Simulation summary

| Crystal | Case | Method | Remark | Result |
|---|---|---|---|---|
| interfacial Si dangling bond (C₃ back-bonds) at nitrided SiO₂ on polar 4H-SiC | 0.7 Å into the 4H-SiC from interface 1, the Si face, (0001), of 4H-SiC against nitrided SiO2, total charge +1, reaction: Si-H + H on an anion → bare Si + H2 | HISS | one path at one site in one model; the same calculation in HSE06 missed its lab check | barrier for the forward reaction 1.29 eV; barrier height for the reverse reaction 0.13 eV; energy of reaction (final minus initial state) 1.16 eV |
| the gas-phase abstraction ZnCl2 + H → ZnCl + HCl | - | ωB97M-V//ωB97X-D3(BJ) | this method missed its lab check on activation energies | activation enthalpy at 298 K relative to the separated reactants on the doublet surface 27.9 kJ mol⁻¹ |